DFT results

With r2SCAN on HSE06 geometries, we obtain for Ba on Hf's site next to a vacancy of O in monoclinic HfO2 (P21/c) (charge +1, spin 1/2, on the O site with 3 Hf at a mean 2.08 Å, about C1 symmetry, nucleus: Hf with 7 O at 2.05 to 2.19 Å, 2.07 Å from the atom with the most spin) (remark: this charge is never the stable one) a ∫(ρ↑ − ρ↓) dV over the atom's Voronoi cell of -0.019 electrons.